Within r2SCAN+D4, CaAlF6 (Fm-3m) (remark: doubtful: it includes the strain energy of another functional's geometry) is found to have a formation energy of -3.43 eV per atom.
Within MACE-MPA-0 (machine-learned potential), tetragonal CdMnSn (P4/nmm, tetragonal) (remark: not the ground state) is found to have a formation energy of 0.11 eV per atom.
tetragonal Fe₄PdPtB₄ (P4/m, tetragonal) (FM ordering) was studied in LDA (remark: doubtful: it includes the strain energy of another functional's geometry), where its formation energy equals -0.23 eV per atom.
monoclinic Zr₆Sn₃N₂ (C2/m, monoclinic) was studied in MACE-MPA-0 (machine-learned potential), where its formation energy equals -0.89 eV per atom.